O-covered Mo(110) (0.50 ML, threefold sites, 2×1), surface Mo atom (bonded to O and 10 Mo, and to 2 F of the adsorbate; 1.1 Å below the adsorbate-free surface's top heavy atom) beside reacted ClF3 (split into Cl (on Mo) and 3 × F (on Mo)), coverage 0.89 per nm²
functional: RPBE ΔSCF on r2SCAN+rVV10 geometries
remark: its lab check passed, but had no case like this; other products may be lower
Mo 3d5/2 core-level binding energy (CLBE, Fermi-level reference, aligned to one measured peak): 228.50 eV
Mo 3d5/2 core-level shift with respect to the substrate line: 0.60 eV